Formula; Case; Method; Remark; Result
CH3CH2OH* → CH3CHOH* + H* on acac-precovered Ru(0001) (2.5 acac/nm²); 1.59 nm² cell, acac: acetylacetonate; r2SCAN+rVV10//rev-vdW-DF2; the same calculation in rev-vdW-DF2 missed its lab check on clean surfaces' barriers; "activation energy from the adsorbed reactant 0.86 eV; Ea,rev (from separately adsorbed products) 0.77 eV"
dissociation of adsorbed CH2CF2 into adsorbed CHCF2 and H on Ir(100); -; RPBE//rev-vdW-DF2; -; "activation energy from the adsorbed reactant 0.54 eV; energy of the activated complex relative to the reactant in the gas phase -0.26 eV"
the reaction MoH2Cp2* → MoH2(Cp)* + (Cp)* on Si-terminated tetragonal MoSi2(112) precovered with 4.8 CH3 per nm²; 1.65 nm² cell; rev-vdW-DF2; "this method missed its lab check on clean surfaces' barriers; the surface itself rearranges; the layer rearranges into a higher form than its reference, and a lower one may exist; DFT didn't follow the whole path"; "activation energy from the adsorbed reactant 2.76 eV; energy of the activated complex relative to the reactant in the gas phase 2.32 eV"
HCOOH* → CHOH* + O* on Mo(110) already carrying 3.6 × 10¹⁴ PF3/cm²; cell cross-section 1.12 nm^2; rev-vdW-DF2; this method missed its lab check on clean surfaces' barriers; "activation energy from the adsorbed reactant 0.37 eV; Ea,rev (from separately adsorbed products) 1.56 eV; transition-state energy relative to that on the clean surface, both referenced to the gas phase -0.16 eV"
the reaction Co(acac)3* → Co(acac)2* + acac* on Si-terminated CoSi2(111) precovered with 16.1 Si per nm²; 1.49 nm² cell, acac: acetylacetonate; RPBE//rev-vdW-DF2; "the barrier may be far too high, as the path may not begin at the reactant's lowest pose; DFT didn't follow the whole path; the reactant is unbound in this method, so this means little"; activation energy from the adsorbed reactant 0.73 eV
the reaction Ru(acac)3* → Ru(acac)2* + acac* on Al-terminated RuAl(100) precovered with 11.2 H per nm²; 1.61 nm² cell, acac: acetylacetonate; r2SCAN+rVV10//rev-vdW-DF2; the same calculation in rev-vdW-DF2 missed its lab check on clean surfaces' barriers; activation energy from the adsorbed reactant 0.71 eV
reaction cyclo[CH2CH2CH2CHCH2CH2CHCH]* → cod* + H* on Al/Cu-terminated θ-CuAl2(101); cod: 1,5-cyclooctadiene; RPBE//rev-vdW-DF2; the barrier may be too low, as DFT didn't follow the whole path; activation energy from the adsorbed reactant 1.34 eV
reaction Hf(N(CH3)2)3(NH2)* → Hf(N(CH3)2)3(NH)* + H* on Hf/N-terminated HfN(100); -; rev-vdW-DF2; this method missed its lab check; activation energy from the adsorbed reactant 1.28 eV
decomposition of Si3H8* into SiH3SiH2SiH2* and H* over Si-terminated C54 TiSi2(111) with N(CH3)2 preadsorbed at 3.7 × 10¹⁴ cm⁻²; cell cross-section 1.36 nm^2; rev-vdW-DF2; "this method missed its lab check on clean surfaces' barriers; an adsorbed state may be short-lived; it may split as it lands; the surface itself rearranges; the layer rearranges into a higher form than its reference, and a lower one may exist"; activation energy from the adsorbed reactant 0.89 eV
reaction Rh(acac)(cod)* → Rh(CH3C(O)CHC(CH2)O)(cod)* + H* on Rh(211) precovered with 1.1 acac per nm²; 1.78 nm² cell, acac: acetylacetonate, cod: 1,5-cyclooctadiene; optB88-vdW//rev-vdW-DF2; the same calculation in rev-vdW-DF2 missed its lab check on clean surfaces' barriers; "activation energy from the adsorbed reactant 0.49 eV; energy of the activated complex relative to the reactant in the gas phase -3.07 eV"
reaction AlH3(N(CH3)3)* → AlH2(N(CH3)3)* + H* on Al/Ir-terminated IrAl(110) precovered with 3.9 Al per nm²; cell cross-section 1.02 nm^2; RPBE//rev-vdW-DF2; "the surface itself rearranges; the barrier may be far too high, as the path may not begin at the reactant's lowest pose; the saddle has no imaginary mode on a rigid slab; an earlier saddle may be higher"; activation energy from the adsorbed reactant 0.08 eV
CH2CH* → CH2* + CH* on the Al/Cu-terminated η2-CuAl(001) surface, indexed with b < c < a; -; RPBE//rev-vdW-DF2; -; activation energy from the adsorbed reactant 1.78 eV
reaction Ni(Me-amd)2* → Ni(CH3NC(CH3)NCH2)(Me-amd)* + H* on Ni/Si-terminated NiSi(111) precovered with 7.8 Ni per nm²; 1.54 nm² cell, Me-amd: N,N'-dimethylacetamidinate; optB88-vdW//rev-vdW-DF2; "the same calculation in rev-vdW-DF2 missed its lab check on clean surfaces' barriers; the surface itself rearranges"; "activation energy from the adsorbed reactant 0.94 eV; energy of the activated complex relative to the reactant in the gas phase -4.01 eV; transition-state energy relative to that on the clean surface, both referenced to the gas phase -0.46 eV"
reaction Al(Cp)* → Al* + (Cp)* on Al-terminated D023-ZrAl3(110); -; optB88-vdW//rev-vdW-DF2; the same calculation in rev-vdW-DF2 missed its lab check; "activation energy from the adsorbed reactant 0.59 eV; energy of the activated complex relative to the reactant in the gas phase -1.11 eV"
reaction iPr-amd* → CH3CH(CH3)NC(CH3)NC(CH3)CH3* + H* on Al-terminated Ni2Al3(10-11); iPr-amd: N,N'-diisopropylacetamidinate; rev-vdW-DF2; this method missed its lab check; activation energy from the adsorbed reactant 1.07 eV
SiH2I2* → SiH2I* + I* step on Mo3Si(110) with Si termination and 5.9 I per nm² preadsorbed; cell cross-section 1.35 nm^2; rev-vdW-DF2; "this method missed its lab check on clean surfaces' barriers; only an estimate, as no saddle converged"; "activation energy from the adsorbed reactant 1.67 eV; Ea,rev (from separately adsorbed products) 0.50 eV"